{"compound": "hydroxylated monoclinic HfO2(-111), with 2.3 terminal OH and 2.3 bridging OH per nm²", "system": "surface Hf atom (bonded to 6 O, and to C of the adsorbate; 1.5 Å below the adsorbate-free surface's top heavy atom; one of 2 alike) beside intact adsorbed MgCp2, coverage 0.76 per nm²", "method": "PBEsol ΔSCF on r2SCAN+rVV10 geometries", "remark": "its lab check passed, but had no case like this; partly dissociated, with a bond stretched by over 18%; less sure for a transition metal in a compound", "Hf 4f7/2 chemical shift referenced to the substrate's own Hf 4f7/2 line [eV]": 0.02}